| Compound | Space group | System | Functional | Surface energy [J/m²] |
|---|---|---|---|---|
| ordered In₀.₅Ga₀.₅As(100) surface | Pmn2₁, orthorhombic | 6.2 Å film | PET-OMat-S (machine-learned potential) | 0.51 |